DFT results

At the PW91 level, Mg7Zn (P-6m2) shows a calculated VBM–CBM gap of 0.00 eV. At the DFT (PBEsol) level, ordered Ta0.5Nb0.5Se4 (110) (P422) (16.7 Å slab) shows a work function φ of 4.03 eV. According to PBE0, ordered Cd0.5Hg0.25Zn0.25S0.5Se0.5 (Aem2) (remark: doubtful: it includes the strain energy of another functional's geometry) has a mixing energy relative to Cd3ZnS2Se2 and Hg3ZnS2Se2 in the Pmm2 structure of -2.962 meV atom⁻¹. According to DFT (PBE), AlNbTiC (11-20) (P-6m2) (7.7 Å slab) has a calculated VBM–CBM gap of 0.00 eV. According to DFT-LDA, a neutral Mo vacancy in KMo3Se3 (P63/m) (28-atom cell, from the pure elements) (remark: doubtful) has a defect formation enthalpy ΔH_f of 2.22 eV. At the DFT (PBEsol) level, hexagonal LaCl3 (P63/m) shows a cell volume per atom of 25.8 Å3/atom. According to DFT-LDA, a Ge_Sb center (site 1 of 2) in ordered BiSbS0.5Te2.5 (Cm) (1 of 6 replaced) (remark: doubtful: it includes the strain energy of another functional's geometry) has a substitutional energy of 0.35 eV. At the r²SCAN+rVV10 level, ZrHf2CN2 (10-10) (P-3m1) (5.6 Å slab) shows a work function φ of 3.99 eV.